First-principles data

VGa2O4 (Imma)
functional: CHGNet 0.3.0 (machine-learned potential)
remark: without LO-TO splitting
highest optical phonon frequency at Γ: 499 cm^-1